According to HSE, a Mg-on-Sc substitution (Mg(Sc)) in Sc2WO6 in P42/mnm (remark: further charges may be stable) has a (−/0) level relative to the valence band maximum of 0.58 eV and a (−/0) level's depth below the conduction band minimum of 3.35 eV.

According to PBE0, a Zr vacancy (V(Zr)) in HfZrO4 (HZO) in Pc (chemically ordered alloy) (remark: v_Zr(0) can rearrange into a lower defect; the host may rearrange around v_Zr(0); the host may rearrange around v_Zr(-1); v_Zr can rearrange into a lower defect) has a (−/0) level relative to the valence band maximum of 1.92 eV.